DFT results

* ZnGePAs (R3m, rhombohedral), neutral phosphorus vacancy, 28 atoms per supercell: DFT-LDA DOS within ~0.4 eV of E$_F$ 0.270 states/eV per atom
* In$_2$PAs(110) (I$\bar{4}$2d, tetragonal), 8.6 Å thick film: DFT (PBE) specific surface energy 0.51 J m⁻²
* hafnium niobium carbide (HfNbC$_2$) (R$\bar{3}$m, rhombohedral): DFT (PBEsol) DOS within ~0.4 eV of E$_F$ 0.300 states/eV per atom
* indium sulfide (InS) (P6$_3$/mmc, hexagonal), 2D slab, number of layers: 2: r2SCAN meta-GGA E$_{vac}$ − E$_{CBM}$ 4.51 eV
* Cd$_4$Hg$_2$SSe$_5$ (P3m1, trigonal), chlorine substitutional on selenium (site 5 of 5), 1 out of 15: PW91 computed E$_{LUMO}$ − E$_{HOMO}$ 0.000 eV
* MoSeTe (P6$_3$mc, hexagonal), 2D slab, number of layers: 3: HSE06@PBE (remark: doubtful: the step to a band edge, which was taken from another method's bands, may not hold here) computed band-gap energy 0.69 eV
* rock-salt HfN(001) (Fm$\bar{3}$m, cubic), 6.7 Å thick film: DFT (PBE) DOS within ~0.2 eV of E$_F$ 0.307 states/eV per atom
* ZnCdIn4O8 (F-43m): DFT-LDA (remark: doubtful) directional harmonic mean hole mass ⟨1/m$_h$*⟩⁻¹ 1.634 m0
* titanium molybdenum silicide (Ti$_2$MoSi$_6$) (C222, orthorhombic), tungsten substitutional on molybdenum, 1 out of 4: r2SCAN meta-GGA a-axis lattice constant 4.685 Å, length of lattice vector b 8.121 Å, c-axis lattice parameter 6.483 Å, average distance from the dopant site to its 10 nearest neighbors 2.655 Å, change in cell volume per atom -0.017 %
* magnesium zinc oxide (MgZn$_7$O$_8$) (P3m1, trigonal), neutral hydrogen in an interstitial position, 48 atoms per supercell: DFT (PBEsol) computed E$_{LUMO}$ − E$_{HOMO}$ 0.000 eV
* MoSTe (P$\bar{3}$m1, trigonal), 2D slab, number of layers: 2: r2SCAN meta-GGA E$_{vac}$ − E$_{CBM}$ 5.08 eV
* Zr$_2$GeSiO$_8$ (P$\bar{4}$m2, tetragonal), neutral germanium antisite on the zirconium site, supercell size: 24 atoms, reference: pure elements: MACE-MPA-0 (machine-learned potential) E$_{form}$ 5.36 eV
* magnesium cadmium zinc oxide (Mg$_2$CdZn$_2$O$_5$) (Cm, monoclinic), neutral magnesium vacancy (site 2 of 2), supercell size: 30 atoms, reference: pure elements: MACE-MPA-0 (machine-learned potential) E$_{form}$ 7.02 eV
* PdNiSi4 (R-3m), (11-20) surface, 7.9 Å film: DFT (PBEsol) DOS within ~0.2 eV of E$_F$ 0.287 states/eV per atom
* CdHgI4 (P-4m2), neutral Cd vacancy, 24-atom cell: HSE06@PBE (remark: doubtful) computed largest energy gap near the Fermi level 1.473 eV
* W$_2$PN$_3$ (Cm, monoclinic): r2SCAN meta-GGA polycrystalline shear modulus in the Voigt-Reuss-Hill approximation 168.1 GPa, Young's modulus (Voigt–Reuss–Hill average) 424.5 GPa, maximum zone-centre phonon frequency ω$_{max}$ of the modelled cell 1050 cm⁻¹, ΔE$_{mix}$ vs. P$\bar{6}$m2 WN$_2$ and P$\bar{6}$m2 WP$_2$ 123.9 meV atom⁻¹, ν (Hill average) 0.263, v$_L$ (polycrystal) 6.867 km/s
* WC-type VN(11$\bar{2}$0), 4.1 Å thick film: DFT (PBE) work function Φ 4.00 eV; vs experimental value: VN (Fm-3m): work function = 3.56 eV
* InPtZn intermetallic (Imma, orthorhombic): DFT (PBEsol) DOS within ~0.4 eV of E$_F$ 0.334 states/eV per atom
* RuCo5 (P2/m), (001) surface, 18.6 Å film: r2SCAN meta-GGA DOS within ~0.2 eV of E$_F$ 0.791 states/eV per atom, spin polarisation in the vicinity of the Fermi level -40.31 %, highest spin moment of any atom 1.995 μB
* palladium boride (Pd$_3$B) (Pnma, orthorhombic), (001) facet, 9.7 Å thick film: DFT (PBE) DOS within ~0.2 eV of E$_F$ 0.386 states/eV per atom
* InGa5P3Sb2As (Pm): DFT (PBEsol) (remark: doubtful: the gap is so narrow that the bands may be inverted) directional harmonic mean hole mass ⟨1/m$_h$*⟩⁻¹ 0.068 m0
* Hf$_2$GeSi$_3$(100) (C2, monoclinic), 8.8 Å thick film: DFT (PBEsol) mean nearest-neighbour distance 2.603 Å, extent of the slab's atomic coordinates along the surface normal 6.680 Å, minimum interatomic distance 2.550 Å
* In4SeS3 (R3m): DFT-LDA (remark: doubtful: it includes the strain energy of another functional's geometry) formation enthalpy -0.56 eV/atom
* NbWS$_3$Se, neutral tungsten vacancy in a sheet, 36 atoms per supercell: DFT-LDA (remark: doubtful) work function Φ 6.01 eV